Calculated properties

PBEsol with a finer k-mesh on r2SCAN+rVV10 geometries run on short-circuited W(110)/Pca2_1-Hf0.5Zr0.5O2(001)/W(110) heterostructure, MFM stack with abrupt interfaces, single-domain ordered-alloy FE of 6 cation layers, BCC tungsten strained to the FE lattice, P counted from nonpolar cubic fluorite (remark: the same calculation in r2SCAN+rVV10 missed its lab check; the film is so thin that its interfaces distort its middle; includes any change in the interface's bonding) finished: change in electron Schottky barrier height on polarization reversal (P away from minus toward the electrode) = -0.22 eV
PBEsol with a finer k-mesh on r2SCAN+rVV10 geometries run on Pd(111)/w-Al0.67Sc0.33N(0001)/Pd(111) capacitor in short circuit, tFE = 8 cation layers, ordered alloy (minority-cation zigzag chains), Pd (fcc) strained to the FE, abrupt interfaces, single domain (remark: the same calculation in r2SCAN+rVV10 missed its lab check; includes any change in the interface's bonding) finished: change in electron Schottky barrier height on polarization reversal (P away from minus toward the electrode) = 0.25 eV
PBEsol on r2SCAN+rVV10 geometries run on hexagonal wurtzite Zn0.67Mg0.33O(0001) slab between the Ta-terminated (111) surfaces of two TaN electrodes shorted together, monodomain ordered-alloy slab of 8 cation planes, minority cations forming zigzag chains, NaCl-structure TaN strained to be commensurate with the slab (remark: the same calculation in r2SCAN+rVV10 missed its lab check; an interface reacted; carriers spilled into the film in r2SCAN+rVV10, so barriers and fields reflect a pinned band edge, not the interface; includes any change in the interface's bonding) finished: change in electron Schottky barrier height on polarization reversal (P away from minus toward the electrode) = 0.42 eV
r2SCAN+rVV10 run on a shorted capacitor of polar (Pca21) HfO2 (001) between Nb-ended NbN(111) electrodes, 8 cation planes thick, rock-salt NbN strained to fit the film, abrupt single-domain model, polarization counted from cubic fluorite (remark: this method missed its lab check; includes any change in the interface's bonding) finished: change in electron Schottky barrier height on polarization reversal (P away from minus toward the electrode) = -0.64 eV, n-type Schottky barrier shift for P away from the electrode relative to P toward it, rescaled to a thick ferroelectric layer = -0.56 eV, effective screening length λ_eff = -0.045 Å
PBEsol on r2SCAN+rVV10 geometries run on a shorted capacitor of wurtzite AlN (0001) between Ti-ended TiN(111) electrodes, 10 cation planes thick, rock-salt TiN strained to fit the film, abrupt single-domain model (remark: the same calculation in r2SCAN+rVV10 missed its lab check; sensitive to spin; includes any change in the interface's bonding) finished: change in electron Schottky barrier height on polarization reversal (P away from minus toward the electrode) = -0.31 eV
RPBE on r2SCAN+rVV10 geometries run on short-circuited Ru(0001)/Pca2_1-Hf0.5Zr0.5O2(111)/Ru(0001) heterostructure, 6 cation planes thick, ordered alloy, hcp Ru strained to fit the film, abrupt single-domain model, polarization counted from cubic fluorite, with 1/2 N added for each outermost cation at its top interface, at the bottom electrode (remark: the same calculation in r2SCAN+rVV10 missed its lab check; includes any change in the interface's bonding) finished: change in electron Schottky barrier height on polarization reversal (P away from minus toward the electrode) = -0.14 eV
RPBE on r2SCAN+rVV10 geometries run on ferroelectric orthorhombic (Pca2_1) Hf0.5Zr0.5O2(001) sandwiched between short-circuited Si-terminated CoSi2(001) electrodes, 8 cation planes thick, ordered alloy, fluorite-type CoSi2 strained to fit the film, abrupt single-domain model, polarization counted from cubic fluorite, with 1 O removed for each outermost cation at its top interface, at the bottom electrode (remark: the same calculation in r2SCAN+rVV10 missed its lab check; the electrode is strained by up to 5.1%; includes any change in the interface's bonding) finished: change in electron Schottky barrier height on polarization reversal (P away from minus toward the electrode) = -0.21 eV
spin-polarized r2SCAN+rVV10 on geometries relaxed without spin run on tetragonal-phase (P4mm) PbTiO3(001) with SrO-terminated SrRuO3(001) top and bottom contacts shorted together, tFE = 21 cation layers, TiO2-terminated, cubic perovskite SrRuO3 strained to the FE lattice, sharp interfaces, single domain (remark: the same calculation in r2SCAN+rVV10 missed its lab check; sensitive to spin; carriers spilled into the film in r2SCAN+rVV10, so barriers and fields reflect a pinned band edge, not the interface; includes any change in the interface's bonding) finished: change in electron Schottky barrier height on polarization reversal (P away from minus toward the electrode) = 1.55 eV
r2SCAN+rVV10 run on a shorted capacitor of tetragonal (P4mm) PbZr0.5Ti0.5O3 (001) between O-ended RuO2(101) electrodes, 11 cation planes thick, ending in PbO, ordered alloy, rutile RuO2 strained to fit the film, single domain (remark: this method missed its lab check; the electrode is strained by up to 5.5%; an interface reacted; includes any change in the interface's bonding) finished: change in electron Schottky barrier height on polarization reversal (P away from minus toward the electrode) = 0.86 eV, n-type Schottky barrier shift for P away from the electrode relative to P toward it, rescaled to a thick ferroelectric layer = 1.01 eV, effective screening length λ_eff = 0.053 Å
RPBE on r2SCAN+rVV10 geometries run on wurtzite AlN (0001) film sandwiched between short-circuited MoO2-terminated SrMoO3(001) electrodes, 8 cation planes thick, cubic perovskite SrMoO3 strained to fit the film, single domain (remark: the same calculation in r2SCAN+rVV10 missed its lab check; an electrode reconstructed; an interface reacted; sensitive to spin; includes any change in the interface's bonding) finished: change in electron Schottky barrier height on polarization reversal (P away from minus toward the electrode) = 1.23 eV
r2SCAN+rVV10 run on a shorted capacitor of tetragonal (P4mm) PbZr0.5Ti0.5O3 (001) between Cu(001) electrodes, 17 cation planes thick, ending in (Zr,Ti)O2, ordered alloy, fcc Cu strained to fit the film, abrupt single-domain model (remark: this method missed its lab check; includes any change in the interface's bonding) finished: change in electron Schottky barrier height on polarization reversal (P away from minus toward the electrode) = 1.08 eV, n-type Schottky barrier shift for P away from the electrode relative to P toward it, rescaled to a thick ferroelectric layer = 1.20 eV, effective screening length λ_eff = 0.063 Å
PBEsol on r2SCAN+rVV10 geometries run on tetragonal P4mm PbTiO3(001) ferroelectric capacitor with Pt(001) electrodes under short-circuit boundary conditions, 17 cation planes thick, ending in TiO2, fcc Pt strained to fit the film, abrupt single-domain model, with Hf in place of all the outermost cations at its top interface, at the bottom electrode (remark: the same calculation in r2SCAN+rVV10 missed its lab check; a band edge may be pinned at the Fermi level; includes any change in the interface's bonding) finished: change in electron Schottky barrier height on polarization reversal (P away from minus toward the electrode) = 0.55 eV
PBEsol on r2SCAN+rVV10 geometries run on wurtzite Al0.67Sc0.33N (0001) film sandwiched between short-circuited SrO-terminated SrMoO3(001) electrodes, 8 cation planes thick, ordered alloy with zigzag chains of the rarer cation, cubic perovskite SrMoO3 strained to fit the film, abrupt single-domain model (remark: the same calculation in r2SCAN+rVV10 missed its lab check; an electrode reconstructed; sensitive to spin; carriers spilled into the film in r2SCAN+rVV10, so barriers and fields reflect a pinned band edge, not the interface; includes any change in the interface's bonding) finished: change in electron Schottky barrier height on polarization reversal (P away from minus toward the electrode) = 2.37 eV
LDA on r2SCAN+rVV10 geometries run on a shorted capacitor of tetragonal (P4mm) BaTiO3 (001) between Pt(001) electrodes, 13 cation planes thick, ending in BaO, fcc Pt strained to fit the film, abrupt single-domain model (remark: the same calculation in r2SCAN+rVV10 missed its lab check; includes any change in the interface's bonding) finished: change in electron Schottky barrier height on polarization reversal (P away from minus toward the electrode) = -0.34 eV
PBEsol on r2SCAN+rVV10 geometries run on Pt(111)/w-Al0.67Sc0.33N(0001)/Pt(111) capacitor in short circuit, 8 cation planes thick, ordered alloy with zigzag chains of the rarer cation, fcc Pt strained to fit the film, abrupt single-domain model, with 1/3 N removed for each outermost cation at its top interface, at the bottom electrode (remark: the same calculation in r2SCAN+rVV10 missed its lab check; a band edge may be pinned at the Fermi level; includes any change in the interface's bonding) finished: change in electron Schottky barrier height on polarization reversal (P away from minus toward the electrode) = -0.55 eV
RPBE on r2SCAN+rVV10 geometries run on Al(111)/w-Al0.67Sc0.33N(0001)/Al(111) capacitor in short circuit, 8 cation planes thick, ordered alloy with zigzag chains of the rarer cation, fcc Al strained to fit the film, abrupt single-domain model, with 1 N added for each outermost cation at its top interface, at the top electrode (remark: the same calculation in r2SCAN+rVV10 missed its lab check; an electrode reconstructed; a band edge is near the Fermi level in r2SCAN+rVV10, so carriers may spill into the film; includes any change in the interface's bonding) finished: change in electron Schottky barrier height on polarization reversal (P away from minus toward the electrode) = 1.38 eV
RPBE on r2SCAN+rVV10 geometries run on a shorted capacitor of tetragonal (P4mm) KNbO3 (001) between TiC(001) electrodes, 17 cation planes thick, ending in KO, rock-salt TiC strained to fit the film, abrupt single-domain model (remark: the same calculation in r2SCAN+rVV10 missed its lab check; the electrode is strained by up to 8.1%; sensitive to the k-mesh; carriers spilled into the film in r2SCAN+rVV10, so barriers and fields reflect a pinned band edge, not the interface; includes any change in the interface's bonding) finished: change in electron Schottky barrier height on polarization reversal (P away from minus toward the electrode) = 0.68 eV
PBEsol with a finer k-mesh on r2SCAN+rVV10 geometries run on a shorted capacitor of tetragonal (P4mm) PbZr0.5Ti0.5O3 (001) between Al(001) electrodes, 17 cation planes thick, ending in (Zr,Ti)O2, ordered alloy, fcc Al strained to fit the film, abrupt single-domain model (remark: the same calculation in r2SCAN+rVV10 missed its lab check; carriers spilled into the film in r2SCAN+rVV10, so barriers and fields reflect a pinned band edge, not the interface; includes any change in the interface's bonding) finished: change in electron Schottky barrier height on polarization reversal (P away from minus toward the electrode) = -0.62 eV
PBEsol with a finer k-mesh on r2SCAN+rVV10 geometries run on MFM capacitor of tetragonal (P4mm) PbTiO3 (001) with its TiN(001) top and bottom electrodes shorted, 16 cation planes thick, ending in TiO2 below and PbO above, rock-salt TiN strained to fit the film, abrupt single-domain model, at the bottom electrode (remark: the same calculation in r2SCAN+rVV10 missed its lab check; the electrode is strained by up to 8.1%; sensitive to the k-mesh; carriers spilled into the film in r2SCAN+rVV10, so barriers and fields reflect a pinned band edge, not the interface; includes any change in the interface's bonding) finished: change in electron Schottky barrier height on polarization reversal (P away from minus toward the electrode) = 0.47 eV
PBEsol with a finer k-mesh on r2SCAN+rVV10 geometries run on orthorhombic (Pca2_1) Hf0.5Zr0.5O2(001) ferroelectric capacitor with Ti-terminated TiN(111) electrodes at zero bias, single-domain ordered-alloy slab with 8 cation planes, rock-salt-structured TiN strained to match it, abrupt contacts, P = 0 for cubic fluorite (remark: the same calculation in r2SCAN+rVV10 missed its lab check; includes any change in the interface's bonding) finished: change in electron Schottky barrier height on polarization reversal (P away from minus toward the electrode) = 0.25 eV
PBEsol with a finer k-mesh on r2SCAN+rVV10 geometries run on tetragonal P4mm PbTiO3(001) ferroelectric capacitor with Ir(001) electrodes under short-circuit boundary conditions, 17 cation planes thick, ending in PbO, fcc Ir strained to fit the film, abrupt single-domain model (remark: the same calculation in r2SCAN+rVV10 missed its lab check; includes any change in the interface's bonding) finished: change in electron Schottky barrier height on polarization reversal (P away from minus toward the electrode) = -0.20 eV
PBEsol with a finer k-mesh on r2SCAN+rVV10 geometries run on Nb(110)/w-Al0.67Sc0.33N(0001)/Nb(110) capacitor in short circuit, bcc niobium constrained to the film's in-plane cell, ordered alloy 8 cationic layers thick with minority cations along zigzag chains, one domain, sharp interfaces (remark: the same calculation in r2SCAN+rVV10 missed its lab check; the electrode is strained by up to 5.1%; includes any change in the interface's bonding) finished: change in electron Schottky barrier height on polarization reversal (P away from minus toward the electrode) = -0.09 eV
PBEsol with a finer k-mesh on r2SCAN+rVV10 geometries run on short-circuited WN(0001)/GaN(0001)/WN(0001) capacitor with a wurtzite film and W-terminated electrodes, 8 cation planes thick, NiAs-type WN strained to fit the film, single domain (remark: the same calculation in r2SCAN+rVV10 missed its lab check; an interface reacted; carriers spilled into the film in r2SCAN+rVV10, so barriers and fields reflect a pinned band edge, not the interface; includes any change in the interface's bonding) finished: change in electron Schottky barrier height on polarization reversal (P away from minus toward the electrode) = -0.45 eV
LDA on r2SCAN+rVV10 geometries run on a shorted capacitor of wurtzite Al0.67Sc0.33N (0001) between Ti-ended TiN(111) electrodes, 8 cation planes thick, ordered alloy with zigzag chains of the rarer cation, rock-salt TiN strained to fit the film, abrupt single-domain model, with 1/3 N removed for each outermost cation at its top interface, at the top electrode (remark: the same calculation in r2SCAN+rVV10 missed its lab check; the electrode is strained by up to 5.6%; a band edge may be pinned at the Fermi level; includes any change in the interface's bonding) finished: change in electron Schottky barrier height on polarization reversal (P away from minus toward the electrode) = -0.12 eV